crystal	system	method	remark	result
amorphous SiO2 surface with an OH density of 4.1 nm⁻²	reaction O-H* + HfCl4 → O-HfCl3* + HCl (first ligand exchange), 1.45 nm² cell	RPBE//r2SCAN+rVV10	r2SCAN+rVV10 missed its lab check on barriers; one patch of a glass that a learned potential made; the reference surface relaxed to a lower form	activation barrier relative to the adsorbed state 0.56 eV; apparent barrier referenced to separated reactants 0.63 eV; E_b,rev referenced to the adsorbed products 0.32 eV; overall barrier height, largest energy difference between any state and a later, higher one, counting desorption 0.63 eV
CH2N* → CH2* + N* on Al3Ti(110)	-	non-spin-polarized r2SCAN+rVV10//rev-vdW-DF2	the same calculation in rev-vdW-DF2 missed its lab check; these minima needn't be the lowest	E_a (forward, from the last local minimum before the TS) 1.166 eV; intrinsic reverse barrier from the local minimum adjoining the transition state on the product side 1.453 eV
otherwise H-covered Si(001)-2×1	band of the Si-C stretch of CH bonded to C and Si (mixed with the motion of the slab's own bonds; 2 modes per cell) at the reacting site after the step C2H2(g) → C2H2* (at the two atoms of one dimer (bare Si and bare Si)), 2.4 nm² cell	r2SCAN+rVV10	the product may have lower forms	harmonic band position averaged over modes with intensities as weights 712 1/cm; ν̃_harm with H replaced by ²H 635 1/cm
gas-phase reaction PMe2(SH) → PMe2 + SH	-	a collision-limit estimate on r2SCAN-D4//PBE0-D3(BJ)	not checked against measurements	log10 of an upper bound on the high-pressure rate constant in s⁻¹ at 200 °C -13.2; log10 of an upper bound on the high-pressure rate constant in s⁻¹ at 300 °C -7.8; log10 of an upper bound on the high-pressure rate constant in s⁻¹ at 400 °C -4.0